Relaxed structures from a DFT study of Ni on Si's site at the C core of the Frank partial of vacancy type in SiC (P63mc)

They can include metastable forms and reference structures, such as a clean host or a free molecule. Learned potentials proposed many of the starting structures, and made any amorphous part.

The defect in the dipole's cell (C360NiSi359), relaxed in r2SCAN:
720
Lattice="15.9459 -19.0004 0.0069 16.0182 19.0004 0.1043 0 0 12.3107" pbc="T T T"
Si 19.473 -8.436 0.047
C 14.197 -6.479 0.049
Si 10.669 -5.525 0.029
C 21.252 -9.002 0.051
C 19.482 -6.548 0.069
Si 15.984 -5.923 0.065
Si 21.237 -5.869 0.073
C 16.035 -4.054 0.1
C 21.257 -4.003 0.092
C 10.715 -3.621 0.089
Si 17.801 -3.436 0.107
Si 12.594 -3.288 0.086
C 17.89 -1.564 0.147
C 12.845 -1.501 0.127
Si 21.367 -0.914 0.149
C 9.017 2.804 0.125
Si 21.253 3.993 0.146
C 10.69 5.583 0.119
Si 7.117 5.734 0.069
C 16.012 5.926 0.124
C 21.278 5.855 0.106
Si 12.457 6.359 0.121
Si 17.771 6.57 0.115
C 7.125 7.643 0.066
C 12.467 8.24 0.098
C 17.767 8.462 0.091
Si 10.659 8.669 0.088
Si 15.989 9.072 0.091
C 10.662 10.552 0.065
Si 16.148 -0.938 0.152
C 16.14 0.928 0.192
Si 14.404 1.544 0.206
Si 19.547 1.551 0.221
C 14.304 3.402 0.165
C 19.498 3.422 0.155
Si 10.736 3.722 0.158
Si 16.039 4.052 0.153
C 11.074 0.757 0.326
C 21.284 0.916 0.303
Ni 10.996 -1.145 0.352
Si 9.269 0.933 0.416
Si 6.324 0.236 1.228
C 4.471 -0.359 1.346
C 25.259 0.463 1.344
C 7.961 -3.321 1.402
C 2.614 -2.903 1.444
Si 4.44 -2.308 1.419
Si 0.779 0.324 1.424
C 16.777 -16.752 1.468
C 18.614 -14.201 1.52
C 13.231 -14.031 1.499
Si 15.029 -13.483 1.512
Si 20.403 -13.521 1.548
C 15.039 -11.564 1.542
C 9.731 -11.087 1.517
Si 13.284 -10.812 1.535
C 7.945 -8.373 1.499
Si 11.513 -8.128 1.538
C 6.155 -5.674 1.476
Si 7.958 -5.216 1.463
Si 24.234 -1.105 1.536
C 30.885 -0.306 1.536
Si 27.184 0.535 1.476
C 6.345 2.279 1.479
Si 2.658 2.878 1.469
C 20.399 -11.592 1.574
Si 18.606 -10.996 1.561
C 18.597 -9.097 1.58
C 13.263 -8.918 1.553
C 23.924 -8.757 1.6
Si 16.829 -8.453 1.575
Si 22.118 -8.312 1.595
C 16.845 -6.565 1.601
C 22.119 -6.443 1.608
C 11.518 -6.24 1.558
Si 18.612 -5.937 1.612
Si 13.342 -5.815 1.589
Si 23.866 -5.717 1.599
C 18.651 -4.064 1.64
C 13.401 -3.969 1.634
C 23.846 -3.895 1.595
Si 15.189 -3.408 1.647
Si 20.401 -3.406 1.64
Si 9.762 -2.958 1.631
Si 25.499 -2.982 1.59
C 29.105 -2.936 1.565
C 27.364 2.526 1.561
Si 29.185 3.031 1.574
Si 8.049 3.28 1.627
Si 23.88 3.806 1.576
C 8.031 5.196 1.616
C 23.934 5.654 1.588
Si 25.755 6.013 1.6
Si 9.778 6.08 1.647
Si 20.416 6.511 1.643
C 9.796 7.966 1.629
Si 7.982 8.363 1.606
C 15.121 8.415 1.635
C 20.417 8.394 1.621
Si 23.995 8.735 1.607
Si 13.327 8.932 1.631
Si 18.653 9.077 1.625
C 13.317 10.833 1.608
C 18.638 10.975 1.606
Si 11.508 11.289 1.601
Si 22.197 11.419 1.602
Si 16.853 11.63 1.604
C 11.493 13.206 1.588
C 16.834 13.553 1.582
Si 13.212 14.083 1.58
Si 18.629 14.172 1.576
Si 14.964 16.754 1.553
C 15.3 -1.55 1.699
C 20.501 -1.545 1.682
Si 13.565 -0.907 1.698
Si 18.742 -0.938 1.691
Si 16.969 1.56 1.731
C 11.677 3.277 1.698
C 16.902 3.437 1.696
C 22.097 3.363 1.689
Si 13.411 3.969 1.696
Si 18.646 4.056 1.69
C 13.369 5.824 1.664
C 18.643 5.932 1.658
Si 15.124 6.527 1.659
C 13.591 0.929 1.763
C 18.707 0.928 1.751
Si 11.84 1.453 1.814
C 9.772 -1.145 1.893
Si 22.173 1.517 1.881
C 8.694 -0.087 2.117
C 7.227 -0.546 2.639
Si 24.481 1.279 2.83
Si 7.155 -2.507 2.905
Si 3.551 0.305 2.92
C 14.037 -16.689 3.003
Si 15.869 -16.095 3.013
C 15.91 -14.169 3.046
Si 12.381 -13.289 3.043
Si 8.845 -7.837 3.04
C 8.827 -5.937 3.019
Si 5.302 -4.948 3.008
C 5.326 -3.006 2.97
C 1.706 -0.325 2.954
C 28.055 -0.268 3.038
C 3.58 2.236 3
Si 5.4 2.907 3.027
Si 17.71 -13.555 3.062
C 17.715 -11.636 3.093
C 12.382 -11.375 3.069
Si 15.941 -10.965 3.086
Si 21.264 -10.891 3.121
Si 10.637 -10.556 3.059
C 15.934 -9.069 3.107
C 21.252 -9.002 3.128
C 10.599 -8.663 3.069
Si 14.177 -8.356 3.099
Si 19.474 -8.437 3.125
Si 24.797 -8.05 3.14
C 14.195 -6.479 3.125
C 19.483 -6.549 3.147
C 24.799 -6.178 3.137
Si 15.984 -5.925 3.143
Si 10.653 -5.548 3.095
Si 26.519 -5.276 3.133
C 10.695 -3.68 3.144
Si 22.995 -3.32 3.134
C 26.493 -3.345 3.126
Si 28.154 -2.336 3.099
C 23.162 -1.422 3.107
Si 29.954 0.357 3.071
C 24.7 3.098 3.094
Si 26.544 3.332 3.11
C 5.38 4.867 3.08
C 26.601 5.255 3.135
Si 7.118 5.734 3.142
Si 23.076 6.337 3.138
C 7.126 7.642 3.141
C 23.077 8.213 3.144
C 10.661 10.553 3.143
C 21.301 10.85 3.144
C 15.971 10.977 3.147
Si 14.171 11.547 3.142
Si 19.533 11.586 3.141
C 14.142 13.489 3.122
C 19.519 13.506 3.12
Si 15.922 14.185 3.118
C 15.894 16.115 3.095
Si 17.716 16.749 3.085
Si 21.237 -5.869 3.15
C 16.035 -4.057 3.179
C 21.257 -4.003 3.17
Si 17.8 -3.436 3.185
Si 12.543 -3.321 3.171
C 17.886 -1.564 3.227
C 12.685 -1.497 3.245
Si 16.145 -0.933 3.236
Si 21.367 -0.914 3.226
C 8.987 2.869 3.208
C 14.299 3.408 3.243
C 19.499 3.423 3.233
Si 10.738 3.726 3.232
Si 21.253 3.994 3.224
Si 16.037 4.054 3.231
C 10.693 5.587 3.193
C 16.012 5.927 3.202
C 21.279 5.856 3.184
Si 12.459 6.364 3.198
Si 17.772 6.57 3.193
C 12.467 8.243 3.175
C 17.767 8.463 3.169
Si 10.659 8.67 3.164
Si 21.32 8.96 3.156
Si 15.989 9.074 3.169
Si 10.969 -0.862 3.314
C 16.138 0.931 3.273
Si 14.402 1.55 3.289
Si 19.548 1.552 3.299
C 11.035 0.919 3.386
C 21.285 0.917 3.381
Si 9.218 1.044 3.498
Si 6.326 0.234 4.306
C 4.474 -0.358 4.429
C 25.259 0.463 4.421
C 16.777 -16.752 4.546
Si 7.963 -5.215 4.54
C 7.988 -3.309 4.484
C 2.616 -2.902 4.523
Si 4.442 -2.307 4.498
Si 0.779 0.325 4.503
Si 2.659 2.878 4.547
C 18.614 -14.2 4.597
C 13.231 -14.032 4.577
Si 15.029 -13.483 4.59
Si 20.404 -13.52 4.626
C 15.04 -11.565 4.619
C 9.731 -11.087 4.595
Si 18.606 -10.997 4.639
Si 13.284 -10.813 4.613
C 13.263 -8.92 4.631
C 7.944 -8.377 4.578
Si 11.512 -8.132 4.615
C 11.515 -6.248 4.633
C 6.159 -5.67 4.554
C 29.105 -2.936 4.643
Si 24.235 -1.105 4.613
C 30.885 -0.306 4.614
Si 27.184 0.535 4.554
C 6.342 2.285 4.56
C 27.364 2.526 4.639
Si 14.964 16.754 4.631
C 20.4 -11.591 4.652
C 18.597 -9.097 4.657
C 23.924 -8.757 4.678
Si 16.829 -8.454 4.653
Si 22.118 -8.312 4.672
C 16.845 -6.566 4.679
C 22.119 -6.443 4.686
Si 18.612 -5.937 4.689
Si 13.338 -5.82 4.665
Si 23.866 -5.717 4.676
C 18.652 -4.065 4.717
C 13.394 -3.971 4.708
C 23.847 -3.895 4.673
Si 15.184 -3.413 4.721
Si 20.402 -3.406 4.717
Si 9.808 -3 4.693
Si 25.499 -2.982 4.668
Si 29.185 3.031 4.651
Si 8.034 3.308 4.717
Si 23.881 3.807 4.654
C 8.026 5.214 4.7
C 23.934 5.654 4.665
C 13.373 5.836 4.742
C 18.644 5.933 4.735
Si 25.755 6.013 4.678
Si 9.779 6.084 4.725
Si 15.127 6.533 4.736
Si 20.417 6.512 4.721
C 9.797 7.969 4.706
Si 7.982 8.364 4.683
C 15.122 8.419 4.713
C 20.417 8.394 4.699
Si 23.994 8.733 4.685
Si 13.328 8.934 4.709
Si 18.654 9.078 4.703
C 13.317 10.835 4.685
C 18.638 10.976 4.684
Si 11.508 11.29 4.679
Si 22.199 11.421 4.68
Si 16.854 11.631 4.681
C 11.493 13.206 4.666
C 16.834 13.554 4.66
Si 13.212 14.083 4.658
Si 18.63 14.173 4.654
C 15.279 -1.55 4.768
C 20.501 -1.545 4.759
Si 13.549 -0.913 4.789
Si 18.742 -0.937 4.768
C 13.573 0.927 4.834
C 18.707 0.929 4.828
Si 16.97 1.563 4.808
C 11.684 3.316 4.788
C 16.902 3.439 4.773
C 22.097 3.363 4.767
Si 13.415 3.986 4.776
Si 18.647 4.057 4.768
C 9.939 -1.172 4.909
Si 11.834 1.503 4.894
Si 22.175 1.518 4.958
C 8.763 -0.073 5.141
C 7.275 -0.552 5.689
Si 24.481 1.28 5.907
C 5.337 -3 6.046
Si 7.171 -2.504 5.979
C 1.707 -0.324 6.033
Si 3.553 0.306 5.999
C 14.037 -16.688 6.081
Si 15.869 -16.095 6.091
C 15.911 -14.169 6.124
Si 17.71 -13.555 6.14
Si 12.381 -13.29 6.121
C 12.383 -11.375 6.147
Si 10.637 -10.557 6.137
C 10.6 -8.664 6.149
Si 8.845 -7.839 6.118
C 8.829 -5.939 6.097
Si 5.306 -4.944 6.086
C 28.055 -0.268 6.116
Si 29.954 0.358 6.149
C 3.58 2.237 6.079
Si 5.399 2.908 6.107
C 17.715 -11.636 6.17
Si 15.941 -10.965 6.164
Si 21.263 -10.889 6.2
C 15.934 -9.07 6.184
C 21.252 -9.001 6.206
Si 14.177 -8.358 6.177
Si 19.473 -8.437 6.202
Si 24.797 -8.049 6.218
C 14.194 -6.48 6.202
C 19.483 -6.549 6.224
C 24.799 -6.178 6.215
Si 15.983 -5.926 6.22
Si 21.238 -5.87 6.227
Si 10.658 -5.559 6.176
Si 26.519 -5.275 6.211
C 21.258 -4.003 6.246
C 10.705 -3.695 6.23
Si 22.995 -3.32 6.211
C 26.493 -3.344 6.204
Si 28.154 -2.336 6.177
C 23.165 -1.423 6.184
C 24.7 3.099 6.171
Si 26.544 3.332 6.188
C 5.38 4.869 6.159
C 26.601 5.256 6.213
Si 7.116 5.742 6.226
Si 23.076 6.337 6.216
C 7.126 7.648 6.222
C 23.077 8.212 6.223
C 17.768 8.463 6.247
Si 10.659 8.671 6.244
Si 21.321 8.961 6.234
Si 15.99 9.076 6.247
C 10.661 10.553 6.221
C 21.302 10.851 6.222
C 15.971 10.979 6.225
Si 14.171 11.547 6.22
Si 19.535 11.588 6.219
C 14.142 13.49 6.2
C 19.522 13.508 6.197
Si 15.922 14.186 6.195
C 15.895 16.116 6.173
Si 17.717 16.75 6.163
C 16.033 -4.057 6.254
Si 17.799 -3.437 6.261
Si 12.549 -3.329 6.256
C 17.881 -1.564 6.3
C 12.696 -1.505 6.337
Si 16.139 -0.934 6.308
Si 21.37 -0.914 6.302
C 16.135 0.931 6.345
C 8.99 2.863 6.281
C 14.3 3.408 6.319
C 19.499 3.424 6.31
Si 10.739 3.74 6.316
Si 21.254 3.994 6.301
Si 16.038 4.056 6.308
C 10.69 5.597 6.275
C 16.013 5.929 6.279
C 21.279 5.856 6.261
Si 12.459 6.369 6.276
Si 17.772 6.571 6.271
C 12.468 8.247 6.253
Si 10.987 -0.867 6.41
Si 14.399 1.549 6.361
Si 19.55 1.553 6.375
C 11.047 0.919 6.463
C 21.287 0.917 6.458
Si 9.227 1.027 6.564
Si 6.346 0.235 7.381
C 4.484 -0.356 7.503
C 25.259 0.463 7.499
C 16.777 -16.751 7.624
C 6.161 -5.668 7.632
Si 7.966 -5.215 7.617
C 7.992 -3.308 7.563
C 2.619 -2.901 7.599
Si 4.447 -2.304 7.574
Si 0.78 0.325 7.58
Si 27.184 0.535 7.632
C 6.346 2.284 7.637
Si 2.659 2.878 7.625
C 18.614 -14.2 7.676
C 13.231 -14.031 7.655
Si 15.029 -13.483 7.667
Si 20.404 -13.521 7.705
C 15.04 -11.565 7.697
C 20.4 -11.592 7.73
C 9.731 -11.087 7.674
Si 18.606 -10.997 7.717
Si 13.285 -10.814 7.69
C 18.598 -9.097 7.735
C 13.264 -8.922 7.709
Si 16.83 -8.455 7.73
C 7.944 -8.377 7.657
Si 11.513 -8.134 7.695
C 11.518 -6.251 7.716
Si 13.34 -5.823 7.745
Si 25.499 -2.981 7.746
C 29.105 -2.936 7.721
Si 24.235 -1.105 7.691
C 30.885 -0.306 7.691
C 27.364 2.526 7.716
Si 29.185 3.031 7.729
Si 23.88 3.807 7.732
C 23.934 5.654 7.743
C 11.493 13.206 7.743
C 16.836 13.554 7.738
Si 13.212 14.083 7.735
Si 18.632 14.174 7.731
Si 14.964 16.754 7.709
C 23.924 -8.757 7.756
Si 22.118 -8.312 7.75
C 16.846 -6.567 7.755
C 22.119 -6.443 7.764
Si 18.613 -5.938 7.765
Si 23.866 -5.717 7.754
C 18.653 -4.065 7.791
C 13.399 -3.975 7.789
C 23.847 -3.895 7.751
Si 15.188 -3.415 7.8
Si 20.403 -3.406 7.793
Si 9.81 -3 7.775
C 15.288 -1.551 7.845
C 20.505 -1.545 7.832
Si 18.749 -0.936 7.839
Si 8.038 3.303 7.793
C 16.903 3.44 7.849
C 22.097 3.363 7.844
Si 18.648 4.057 7.845
C 8.028 5.211 7.778
C 13.374 5.837 7.819
C 18.644 5.933 7.813
Si 25.755 6.013 7.756
Si 9.779 6.084 7.809
Si 15.127 6.533 7.814
Si 20.417 6.512 7.798
C 9.797 7.969 7.788
Si 7.982 8.364 7.764
C 15.123 8.419 7.79
C 20.418 8.395 7.777
Si 23.994 8.733 7.764
Si 13.328 8.934 7.788
Si 18.654 9.078 7.781
C 13.317 10.835 7.764
C 18.639 10.977 7.762
Si 11.508 11.29 7.757
Si 22.2 11.421 7.758
Si 16.854 11.631 7.76
Si 13.56 -0.914 7.874
C 13.581 0.927 7.91
C 18.709 0.929 7.902
Si 16.972 1.564 7.882
C 11.686 3.317 7.867
Si 13.417 3.987 7.853
C 9.941 -1.17 7.992
Si 11.843 1.505 7.972
Si 22.174 1.517 8.036
C 8.766 -0.068 8.213
C 7.277 -0.555 8.769
Si 24.481 1.28 8.985
C 5.336 -3 9.123
Si 7.169 -2.504 9.055
C 1.709 -0.324 9.109
Si 3.557 0.306 9.074
C 14.037 -16.688 9.159
Si 15.869 -16.095 9.168
C 15.91 -14.169 9.202
Si 17.71 -13.555 9.218
Si 12.381 -13.289 9.199
C 17.715 -11.636 9.248
C 12.383 -11.375 9.225
Si 15.941 -10.965 9.241
Si 10.638 -10.556 9.217
C 10.601 -8.662 9.229
Si 8.846 -7.837 9.195
C 8.831 -5.938 9.174
Si 5.307 -4.944 9.163
C 28.055 -0.268 9.193
Si 29.954 0.358 9.227
C 3.582 2.237 9.156
Si 5.402 2.905 9.185
C 24.7 3.098 9.249
C 5.38 4.866 9.237
Si 17.718 16.75 9.239
Si 21.264 -10.891 9.278
C 15.935 -9.07 9.262
C 21.252 -9.002 9.284
Si 14.178 -8.359 9.254
Si 19.473 -8.437 9.28
Si 24.797 -8.049 9.296
C 14.197 -6.483 9.279
C 19.482 -6.549 9.302
C 24.799 -6.177 9.292
Si 15.985 -5.927 9.297
Si 21.237 -5.869 9.305
Si 10.659 -5.555 9.257
Si 26.519 -5.275 9.289
C 16.04 -4.059 9.329
C 21.257 -4.002 9.324
C 10.706 -3.687 9.315
Si 17.804 -3.437 9.336
Si 12.554 -3.326 9.335
Si 22.995 -3.32 9.289
C 26.493 -3.344 9.282
Si 28.154 -2.336 9.254
C 23.163 -1.422 9.262
Si 26.544 3.332 9.266
C 26.601 5.256 9.29
Si 7.117 5.734 9.306
C 21.279 5.855 9.339
Si 23.076 6.337 9.295
Si 17.772 6.571 9.349
C 7.126 7.643 9.301
C 12.467 8.243 9.332
C 23.078 8.213 9.302
C 17.768 8.463 9.324
Si 10.659 8.67 9.323
Si 21.321 8.961 9.312
Si 15.99 9.074 9.325
C 10.661 10.553 9.299
C 21.302 10.851 9.299
C 15.971 10.978 9.303
Si 14.171 11.547 9.298
Si 19.535 11.588 9.297
C 14.142 13.49 9.277
C 19.523 13.508 9.275
Si 15.922 14.186 9.273
C 15.895 16.116 9.25
C 17.901 -1.565 9.369
C 12.705 -1.504 9.416
Si 16.166 -0.933 9.375
Si 21.368 -0.914 9.38
C 16.143 0.933 9.418
Si 14.407 1.553 9.435
C 8.994 2.861 9.357
C 14.302 3.41 9.394
C 19.499 3.423 9.388
Si 10.745 3.724 9.402
Si 21.253 3.994 9.379
Si 16.039 4.056 9.385
C 10.694 5.586 9.358
C 16.013 5.928 9.357
Si 12.459 6.364 9.356
Si 10.999 -0.858 9.505
C 11.057 0.921 9.538
C 21.285 0.916 9.536
Si 19.548 1.552 9.453
Si 9.241 1.032 9.634
Si 6.341 0.23 10.461
C 7.981 -3.314 10.639
C 4.48 -0.358 10.581
C 25.259 0.463 10.577
C 16.777 -16.752 10.701
C 13.231 -14.031 10.732
Si 15.029 -13.483 10.745
C 7.946 -8.372 10.736
C 6.16 -5.67 10.711
Si 7.965 -5.216 10.693
C 2.616 -2.902 10.676
Si 4.443 -2.307 10.651
Si 0.78 0.325 10.657
Si 27.184 0.535 10.71
C 6.348 2.277 10.715
Si 2.659 2.878 10.702
C 18.614 -14.2 10.753
Si 20.403 -13.521 10.782
C 15.039 -11.564 10.775
C 20.399 -11.592 10.807
C 9.731 -11.087 10.751
Si 18.606 -10.997 10.794
Si 13.284 -10.812 10.768
C 18.597 -9.097 10.813
C 13.264 -8.918 10.787
C 23.924 -8.757 10.834
Si 16.83 -8.454 10.808
Si 22.118 -8.312 10.828
Si 11.513 -8.127 10.775
C 16.845 -6.565 10.834
C 22.118 -6.443 10.841
C 11.519 -6.238 10.798
Si 18.612 -5.937 10.844
Si 13.345 -5.821 10.821
Si 23.866 -5.717 10.832
C 23.846 -3.895 10.829
Si 25.499 -2.982 10.823
C 29.105 -2.936 10.798
Si 24.234 -1.105 10.769
C 30.885 -0.306 10.768
C 27.364 2.526 10.794
Si 29.185 3.031 10.807
Si 23.88 3.806 10.809
C 23.934 5.654 10.821
Si 25.755 6.013 10.834
Si 7.981 8.364 10.841
Si 23.995 8.735 10.843
C 13.317 10.833 10.841
C 18.638 10.976 10.839
Si 11.508 11.29 10.835
Si 22.199 11.421 10.836
Si 16.854 11.63 10.837
C 11.493 13.206 10.821
C 16.834 13.553 10.815
Si 13.212 14.083 10.813
Si 18.63 14.173 10.809
Si 14.964 16.754 10.786
C 18.652 -4.064 10.871
C 13.409 -3.98 10.857
Si 15.197 -3.409 10.871
Si 20.402 -3.406 10.872
Si 9.795 -2.99 10.854
C 15.334 -1.552 10.898
C 20.503 -1.545 10.913
Si 13.612 -0.91 10.934
Si 18.744 -0.938 10.921
Si 8.049 3.284 10.879
C 16.902 3.438 10.928
C 22.097 3.363 10.922
Si 13.413 3.968 10.935
Si 18.647 4.056 10.923
C 8.03 5.199 10.859
C 13.37 5.824 10.898
C 18.643 5.932 10.891
Si 9.778 6.081 10.885
Si 15.124 6.527 10.892
Si 20.416 6.511 10.876
C 9.796 7.967 10.864
C 15.121 8.415 10.868
C 20.417 8.394 10.854
Si 13.327 8.932 10.866
Si 18.653 9.077 10.858
C 9.856 -1.149 11.03
C 13.602 0.928 10.978
C 18.707 0.927 10.982
Si 16.969 1.561 10.961
C 11.685 3.272 10.96
Si 11.848 1.436 11.074
Si 22.173 1.517 11.114
C 8.747 -0.132 11.286
C 7.259 -0.578 11.851
Si 7.154 -2.518 12.136
Si 24.48 1.279 12.063
C 14.037 -16.689 12.236
Si 15.869 -16.095 12.246
Si 5.301 -4.949 12.242
C 5.324 -3.007 12.201
C 1.706 -0.325 12.186
Si 3.551 0.305 12.15
C 3.58 2.236 12.233
C 15.91 -14.169 12.279
Si 17.709 -13.555 12.295
Si 12.381 -13.289 12.276
C 17.715 -11.636 12.326
C 12.383 -11.374 12.303
Si 15.941 -10.965 12.319
Si 10.637 -10.556 12.293
C 15.934 -9.069 12.34
C 10.601 -8.663 12.305
Si 14.178 -8.356 12.333
Si 8.852 -7.83 12.273
C 8.842 -5.921 12.253
Si 28.154 -2.336 12.332
C 23.163 -1.422 12.341
C 28.055 -0.268 12.271
Si 29.954 0.357 12.304
Si 5.4 2.905 12.26
C 24.7 3.098 12.327
Si 26.544 3.331 12.343
C 5.379 4.866 12.313
C 15.894 16.115 12.328
Si 17.716 16.75 12.317
Si 21.263 -10.891 12.355
Si 24.797 -8.05 12.373
C 24.799 -6.178 12.37
Si 26.519 -5.275 12.366
Si 22.994 -3.32 12.367
C 26.493 -3.344 12.359
C 26.601 5.255 12.368
Si 23.076 6.337 12.372
C 23.077 8.212 12.378
Si 21.32 8.96 12.389
C 21.3 10.85 12.376
C 15.971 10.977 12.38
Si 14.171 11.546 12.375
Si 19.533 11.586 12.374
C 14.142 13.489 12.355
C 19.519 13.505 12.352
Si 15.922 14.185 12.35
